Computed values

orthorhombic La2Rh2Sb (space group Immm); r²SCAN; resistivity ρ at 300 K: 66.2 μΩ·cm